DFT results

tetragonal Hf$_{2}$ReB$_{2}$ (space group P4/mbm, No. 127); PBEsol, from the Fermi surface; average Drude plasma frequency 3.98 eV
LaMg2Bi2 (space group P-3m1); r2SCAN+rVV10, from the Fermi surface; average Drude plasma frequency 3.24 eV
tetragonal NbCd$_{4}$ (space group I4/mmm, No. 139); r2SCAN, from the Fermi surface; average Drude plasma frequency 5.22 eV
rhombohedral Sb$_{2}$O$_{3}$F$_{3}$ (space group R32, No. 155); r2SCAN+rVV10, from the Fermi surface; average Drude plasma frequency 2.33 eV
tetragonal KSr$_{3}$Hf$_{2}$Nb$_{2}$O$_{12}$ (space group P$\bar{4}$m2, No. 115); r2SCAN, from the Fermi surface; average Drude plasma frequency 2.52 eV
tetragonal Hf$_{2}$Sb$_{3}$ (space group P4/nmm, No. 129); r2SCAN+rVV10, from the Fermi surface; average Drude plasma frequency 3.62 eV
cubic Ba$_{2}$CdNbO$_{6}$ (space group Fm$\bar{3}$m, No. 225); r2SCAN, from the Fermi surface; average Drude plasma frequency 2.49 eV
ReSi2 (space group I4/mmm); r2SCAN, from the Fermi surface; average Drude plasma frequency 6.45 eV
hexagonal AuBe$_{2}$ (space group P6$_{3}$/mmc, No. 194); r2SCAN, from the Fermi surface; average Drude plasma frequency 3.52 eV
orthorhombic SnSb$_{2}$ (space group Cmmm, No. 65); r2SCAN+rVV10, from the Fermi surface; average Drude plasma frequency 9.92 eV
orthorhombic Ag$_{3}$Ge (space group Pmmn, No. 59); r2SCAN, from the Fermi surface; average Drude plasma frequency 5.97 eV
orthorhombic RhTe$_{2}$ (space group Pnma, No. 62); PBEsol, from the Fermi surface; average Drude plasma frequency 2.33 eV